Within rev-vdW-DF2, the surface step Rh(acac)3* → Rh(acac)2* + acac* on a slab of Rh(111) carrying 3.8 preadsorbed CO per nm² (1.57 nm² cell, acac: acetylacetonate) (remark: this method missed its lab check on clean surfaces' barriers; DFT didn't follow the whole path) is found to have an activation energy from the adsorbed reactant of 1.22 eV. the reaction HfCpCl2* → HfCl2* + (Cp)* on Si-terminated HfSi(210) (axes b < c < a) was studied in r²SCAN+rVV10//rev-vdW-DF2 (remark: the same calculation in rev-vdW-DF2 missed its lab check; DFT didn't follow the whole path), where its activation energy from the adsorbed reactant equals 1.61 eV. Within r²SCAN+rVV10//rev-vdW-DF2, the reaction Mo(C6H6)2* → Mo(cyclo[CCHCHCHCHCH])(C6H6)* + H* on CO-precovered Mo(321), CO density 6.6 nm⁻² (A = 1.67 nm²) (remark: the same calculation in rev-vdW-DF2 missed its lab check on clean surfaces' barriers; a bond is so stretched that an adsorbate may be little more than its pieces) is found to have an activation energy from the adsorbed reactant of 0.82 eV. Within RPBE//rev-vdW-DF2, AlH(CH3)Cl(ads) → AlH(CH3)(ads) + Cl(ads) on Al/Cu-terminated η2-CuAl(001) in the b < c < a axis setting is found to have an activation energy from the adsorbed reactant of 0.44 eV and an ETS relative to the gas-phase reactant of -0.94 eV.